Computed values

HSE run on amorphous InGaZn₄O₇ capped with amorphous Al₂O₃, In atom (bonded to 6 O at 2.13 to 2.31 Å; bonded to the added O; 0.7 Å into the amorphous InGaZn4O7 from the interface) at interstitial O (charge 0; 1.4 Å into the amorphous Al2O3 from the interface) in a stack (remark: one small model of the interface; includes a wider rearrangement of the stack; atoms move off their sites) finished: intrinsic-atomic-orbital (IAO) charge of In (ground state) = 1.25 e